Computed values

Formula & Symmetry & Case & Method & Result & measured \\
\hline
monoclinic Al$_{2}$HfTe$_{5}$ & C2/m, #12 & - & r2SCAN+rVV10 & atomic volume 32 Å³/atom & - \\
cubic AgGe$_{4}$As$_{3}$ & P-43m, #215 & - & r2SCAN meta-GGA & bulk modulus B$_{0}$ 57 GPa & - \\
Sc4AlN5 & Cmc21 & - & r2SCAN meta-GGA & atomic volume 11 Å³/atom & - \\
Ti7Co3Zn2C7 & P4/mmm & - & GGA-PBEsol & heat of formation -0.6 eV/atom & - \\
hexagonal SrCdS$_{2}$ & P6$_{3}$mc, #186 & - & r2SCAN meta-GGA & total magnetic moment per atom 0.0 Bohr magnetons per atom & - \\
tetragonal Al$_{2}$SeO$_{6}$ & P4$_{2}$/mnm, #136 & - & HSE06 hybrid DFT & E (HSE06) 394 GPa; modulus of rigidity from HSE06 161 GPa; bulk modulus calculated with the HSE06 hybrid functional 237 GPa; specific modulus 82.2 GPa cm³/g & - \\
rhodochrosite (manganese carbonate) & - & - & r2SCAN+U & bulk modulus B$_{0}$ 110 GPa & bulk modulus 114 GPa (rhodochrosite, 300 K) \\
hexagonal Ti$_{4}$Cd$_{3}$B$_{6}$ & P-6m2, #187 & - & r2SCAN meta-GGA & atomic volume 12 Å³/atom & - \\
monoclinic Sr$_{3}$AlWN$_{5}$ & P2$_{1}$/c, #14 & - & r2SCAN meta-GGA & calculated smallest valence-to-conduction band separation at the same k-point 2.73 eV & - \\
cubic Na$_{6}$Ta$_{3}$Cl$_{13}$ & Fm-3m, #225 & - & r2SCAN meta-GGA & ρ 3.23 g cm⁻³; E$_{coh}$ per atom 3.87 eV/atom & - \\
orthorhombic NaLiHgGe & Pnma, #62 & start: HSE06 & G0W0@HSE06 with spin-orbit coupling & G0W0 class margin 0.43 eV; signed inversion gap at the G0W0 level (negative when bands are inverted) 0.43 eV; lasting inversion energy from one-shot GW 0.43 eV & - \\
tetragonal Fe$_{7}$Al$_{8}$ & P4/mmm, #123 & - & r2SCAN meta-GGA & total magnetic moment per atom 0.1 Bohr magnetons per atom & - \\